{"formula": "zincblende SiGe", "sg": "No. 216", "xc": "GGA-PBEsol", "relative energy vs. I212121 ordering [meV per atom]": 10.78}